{"formula": "Ga dangling bond (backed by two As and one O) with added SH near the interface of Al2O3 on cation-terminated In0.5Ga0.5As(001)", "case": "0.4 Å below interface 1 on the In0.5Ga0.5As side, top Al2O3/cation-terminated In0.5Ga0.5As(001) interface", "xc": "r2SCAN", "remark": "one site in one model; the site was built around H, so may be tight; a lower structure may be missing; not checked against measurements", "passivation reaction energy (negative if exothermic) exchanging atoms with orthorhombic S8 and H2 molecules (Fermi level at mid-gap of In0.5Ga0.5As) [eV]": -1.24, "passivation reaction energy (negative if exothermic) from H2S, releasing 1/2 H2, Fermi level at mid-gap of In0.5Ga0.5As [eV]": -0.96}